Computed values

Within r2SCAN meta-GGA, monoclinic Ba₃Ir₂Si₄ [C2/m] is found to have a Ba 5d PDOS at EF (states/eV/Ba atom) of 0.67, an Ir 5d PDOS at EF (states/eV/Ir atom) of 0.65 and a Si 3p PDOS at EF (states/eV/Si atom) of 0.60.